First-principles data

## solid Ti(C9H27Si4)(NMe2)3 (C9H27Si4 has SMILES C[Si](C)(C)[Si-]([Si](C)(C)C)[Si](C)(C)C), molecular solid in R3c, primitive cell of 2 formula units, assumed to pack like the corresponding hafnium compound
rev-vdW-DF2 results
remark: this method missed its lab check on differences between like compounds; probably too high, as the crystal has no thermal expansion or disorder
entropy of sublimation at 298 K and 1 bar: 238 J/(mol K)